First-principles data

With optB88-vdW, we obtain for a neutral missing Ge atom in rhombohedral Mg2GeSiO6 [R3, no. 146] (40-atom cell) a cell spin magnetic moment of 4 Bohr magnetons and a highest spin moment of any atom of 0.466 Bohr magnetons.

Calculations on an isolated sheet of rhombohedral SbScSe2Te [R3m, no. 160] (2 layers) with PET-OMat-S+D3(BJ) (machine-learned potential) yield a cleaving energy of 0.5 J/m².

With rSCAN, we obtain for CdHgTe2 [R3m] (remark: doubtful: it includes the strain energy of another functional's geometry) a ΔH_f of -0.4 eV atom⁻¹.

Calculations on Ru substituting for Rh in MgRh2O4 [I41/amd] (1 in 8) with HSE06 yield a computed largest eigenvalue gap in the neighborhood of the Fermi level of 2.110 eV, a computed energy gap between occupied and unoccupied states of 2.110 eV, a cell spin magnetic moment of 1 Bohr magnetons and a highest spin moment of any atom of 0.887 Bohr magnetons.

With revTPSS, we obtain for tetragonal scandium gallium nitride (Sc2GaN3) [I4/mmm, no. 139] an average volume per atom of 11 Å³/atom.

With r2SCAN, we obtain for rhombohedral Mo-Rh compound MoRh [R-3m, no. 166] (under -1% of biaxial strain in the (0001) plane ({111} on the underlying cubic axes)) a density of states within about 0.4 eV of the Fermi energy of 0.904 states/eV per atom.

With PBE, we obtain for a neutral missing Nb atom (site 2 of 3) in monoclinic ordered Ta0.5Nb0.5N [Pm, no. 6] (24-atom cell) an avg. 1NN radial relaxation around the defect (+ outward, − inward) of 0.103 Å and a maximum change in position of a host atom of 0.114 Å.

Calculations on a Ce substitutional on Si (site 1 of 2) in monoclinic GeSi2N4 [P21/m, no. 11] (1 in 8) with HSEsol yield a computed largest eigenvalue gap in the neighborhood of the Fermi level of 3.226 eV and a computed energy gap between occupied and unoccupied states of 3.226 eV.